First-principles data

silver tantalum niobium oxide (Ag2TaNbO6) [R-3, No. 148], uniaxial strain ε = +2% along [0001]
functional: optB88-vdW
electron effective mass: 0.46 electron masses

BiIn3O6 [R3]
functional: DFT-PBEsol
electron effective mass: 0.78 electron masses

CsSb2Se4 [P-1, No. 2], (001) plane strained biaxially by +2%
functional: PBE+D3(BJ)
electron effective mass: 0.67 electron masses

Sc3InAlN5 [Cm]
functional: DFT (r2SCAN)
electron effective mass: 0.46 electron masses

lanthanum yttrium oxide (La5YO9) [R3, No. 146]
functional: DFT (r2SCAN)
electron effective mass: 1.23 electron masses

CaSO4 [F-43m], -2% uniaxial strain along [111]
functional: DFT-PBE
electron effective mass: 0.70 electron masses

WMoSSe3 [Pmn21], +1% biaxial strain in the (010) plane
functional: PBE+D3(BJ)
electron effective mass: 0.69 electron masses

magnesium indium aluminum oxide (MgInAlO4) [R3m, No. 160], at 1.5 GPa
functional: DFT-PBEsol
electron effective mass: 0.30 electron masses

tantalum vanadium selenide (TaVSe5) [Pm, No. 6]
functional: DFT (r2SCAN)
remark: doubtful
electron effective mass: 2.68 electron masses

ordered AlP0.8As0.2 [I-4, No. 82], (001) plane strained biaxially by -3%
functional: DFT (r2SCAN)
electron effective mass: 0.32 electron masses

ZrSi2O6 [C222, No. 21], at 1.5 GPa
functional: LAK
electron effective mass: 0.56 electron masses

tin platinum sulfide (SnPtS4) [P-3m1, No. 164]
functional: DFT (LDA)
electron effective mass: 0.39 electron masses